Calculated properties

According to Slack's formula on r2SCAN's elastic constants, RaThO₃ [P4/mbm] has a lattice thermal conductivity at 300 K by Slack's formula of 6.3 W/(m K).
According to PBEsol, Rb₂Pd₃Tl₄ [R3̄m] has a computed band gap of 0.0 eV.
At the HSE06 level, α-MnTe [P63/mmc] shows a computed band gap of 1.3 eV. Measurements on it find an optical gap of 1.25 eV (hexagonal, 300 K, optical absorption and reflection).
At the PBEsol level, Ca₂PdH₄ [I4/mmm] shows a magnetic moment of 0.0 μB/atom.
According to HSE06, Li2YSbS4 [C2] has a volume of 21 Å³/atom.
According to r2SCAN+rVV10, averaged at 300 K, caesium cyanide (CsCN) [R3m] has a mean hole mass of 2.27 mₑ.
At the Boltzmann equation in PET-OMat, on a structure that the potential relaxed and DFT didn't level, rubidium monouranate (Rb₂UO₄) [I4/mmm] (temperature: 300) shows a mean lattice thermal conductivity at 300 K by the Boltzmann equation in a learned potential of 2.95 W/(m K), a lattice thermal conductivity in its best direction at 300 K by the Boltzmann equation in a learned potential of 3.87 W/(m K), a lattice thermal conductivity in its worst direction at 300 K by the Boltzmann equation in a learned potential of 1.10 W/(m K), a ratio of the best direction's lattice thermal conductivity to the worst's at 300 K by the Boltzmann equation in a learned potential of 3.52, a mean lattice thermal conductivity with one isotope of each element at 300 K by the Boltzmann equation in a learned potential of 2.96 W/(m K) and a mean width of the phonons, as a share of their frequency, at 300 K by the Boltzmann equation in a learned potential of 3.6 %.
According to r2SCAN+rVV10, YBi₂S₄Br [C2/m] has a lowest optical vibration at Γ of 39 cm⁻¹, a highest vibration at Γ, with the longitudinal shift of 304 cm⁻¹ and a mean frequency of the polar vibrations of 56 cm⁻¹.
According to r2SCAN, from the optical spectrum, MgGaAl [I41/amd] has a plasma energy of the free electrons of 8.44 eV.
According to r2SCAN+rVV10, fluorite-type lanthanum dihydride [Fm3̄m] has a formation energy of -0.8 eV/atom. Experiment gives it a formation enthalpy of -49.6 kcal/mol (dissociation pressure).
At the r2SCAN+rVV10 level, Ba3PtTe2 [Immm] (remark: without LO-TO splitting) shows a highest zone-center phonon of 121 cm-1.
At the r²SCAN level, Ti₆BePb₂ [P6̄2m] (remark: the magnetic order is undecided) shows a largest atomic moment of 0.42 μB, a magnetisation of 0.01 T, a size of the spin polarisation at Fermi level of 5 % and a lead of parallel spins over the best other order of -3.6 meV per magnetic atom.
According to r²SCAN, CaLa₂O₃Te [C2/m] has a volume of 21 Å³/atom.
At the r2SCAN+rVV10 level, Cs₂HgS₂ [Pbam] shows a volume of 36 Å³/atom.
At the r²SCAN level, TaNbSe2Cl2 [Pmn21] shows a formation energy of -1.2 eV/atom.
According to r²SCAN, Heusler CuAuZn₂ has a formation energy of -0.2 eV/atom.
According to r2SCAN+rVV10, NaLi₂Sb [Fm3̄m] has a change of the mean refractive index with pressure of -13.71 10⁻³ per GPa, a largest stress-optic coefficient of 38.9 per TPa, a largest acousto-optic figure of merit for longitudinal sound of 40.23 10⁻¹⁵ s³/kg and a largest Brillouin figure n⁷p²/ρv of 150.1 10⁻⁹ m² s/kg.
At the r2SCAN+rVV10 level, TlCNO [Ima2] shows a density of 5.98 g/cm³, an energy above competing phases of 843 meV/atom and a cohesive energy of 4.22 eV/atom.
According to r²SCAN, Heusler ScPt₂Sn has a width of the hyperbolic range of photon energy of 0.00 eV, a chroma C* of 24, a lightness L* of 73, a redness a* of 16, a yellowness b* of 18 and a least plasma energy over polarisations of 5.91 eV.
At the an independent-particle absorption spectrum (r2SCAN, shifted to HSE06's gap) level, vacancy-ordered double perovskite rubidium hexabromostannate(IV) shows a photon energy at which absorption reaches 1 per μm of 2.87 eV, an electronic permittivity by independent particles of 3.40, a spread of the onset of absorption between polarisations of 0.00 eV and a computed height of the onset of absorption above the band gap of 0.52 eV.
According to anisotropic Eliashberg theory in PBEsol, Tl₂PbSe₃ [I4/mmm] has a superconducting temperature by anisotropic Eliashberg theory of 4.4 K.
At the HSE06 level, cuprous selenocyanate (CuSeCN) [P6₃mc] shows a computed band gap of 3.1 eV.
At the r²SCAN level, Ba3SnO3Te [P63mc] shows a computed band gap of 2.0 eV.
At the r²SCAN level, HgTl₂Sb [P4/nmm] shows a volume of 29 Å³/atom.